{"compound": "trigonal CsGeSb", "space_group": "P3m1, No. 156", "method": "PBEsol", "bulk modulus B [GPa]": 28}